TiWSi₂ (Pmc2₁, No. 26), (001) in-plane biaxial strain of +3%, no out-of-plane cell relaxation / DFT (PBEsol) / average nearest-neighbour interatomic distance: 2.557 Å / distance from titanium to the closest atom in its first coordination shell: 2.566 Å / largest Ti–ligand distance in the first coordination shell: 2.648 Å
ZnCdS₂ (Cm, No. 8), with the lattice vectors of CdZnSe₂ / r2SCAN meta-GGA / average nearest-neighbour interatomic distance: 2.497 Å / average of the 4 shortest interatomic distances from the S site: 2.558 Å
Ni₂LaSi (R3̄m, No. 166), strained +2.25% in shear between [0001] and [112̄0] / r2SCAN meta-GGA / average nearest-neighbour interatomic distance: 2.506 Å / distance from silicon to the closest atom in its first coordination shell: 2.346 Å / largest Si–ligand distance in the first coordination shell: 2.353 Å
Al₄AuMn (I422, No. 97), under uniaxial strain of +1.5% in the [001] direction, other dimensions fixed / DFT (PBE) / average nearest-neighbour interatomic distance: 2.641 Å / distance from manganese to the closest atom in its first coordination shell: 2.621 Å / largest Mn–ligand distance in the first coordination shell: 2.651 Å
AuCuClI (Pmm2, No. 25), with the lattice vectors of NaAuClI / PBE+D3(BJ) / average nearest-neighbour interatomic distance: 2.626 Å / average of the 2 shortest interatomic distances from the Cu site: 2.572 Å
Ru3IrO8 (P2/m), +4.5% shear strain between [100] and [001] / DFT (PBE) / average nearest-neighbour interatomic distance: 1.955 Å / distance from iridium to the closest atom in its first coordination shell: 1.987 Å / largest Ir–ligand distance in the first coordination shell: 2.012 Å
AgCsF₃ perovskite (I4/mcm, No. 140), under uniaxial strain of +2.25% in the [110] direction, other dimensions fixed / DFT (PBE) / average nearest-neighbour interatomic distance: 2.321 Å / distance from silver to the closest atom in its first coordination shell: 2.078 Å / largest Ag–ligand distance in the first coordination shell: 2.223 Å
Ge₇Si₃ (R3m, No. 160), under uniaxial strain of +4.5% in the [0001] direction, other dimensions fixed / DFT (PBE) / average nearest-neighbour interatomic distance: 2.471 Å / distance from germanium to the closest atom in its first coordination shell: 2.469 Å / largest Ge–ligand distance in the first coordination shell: 2.582 Å
dinickel germanide (Pnma, No. 62), (001) in-plane biaxial strain of -2.25%, no out-of-plane cell relaxation / DFT (PBE) / average nearest-neighbour interatomic distance: 2.358 Å / distance from nickel to the closest atom in its first coordination shell: 2.345 Å / largest Ni–ligand distance in the first coordination shell: 2.749 Å
Ni₂YP₂ (I4/mmm, No. 139), with the lattice vectors of YNi₂Si₂ / DFT (PBEsol) / average nearest-neighbour interatomic distance: 2.434 Å / average of the 5 shortest interatomic distances from the P site: 2.305 Å
ScY2O4Cl (P4/mmm), on the lattice of DyY2O4Cl / DFT (PBE) / average nearest-neighbour interatomic distance: 2.363 Å / average of the 8 shortest interatomic distances from the Sc site: 2.349 Å
GeSi₂O₆ (C2, No. 5), under uniaxial strain of +2% in the [001] direction, other dimensions fixed / DFT (PBEsol) / average nearest-neighbour interatomic distance: 1.640 Å / distance from germanium to the closest atom in its first coordination shell: 1.743 Å / largest Ge–ligand distance in the first coordination shell: 1.747 Å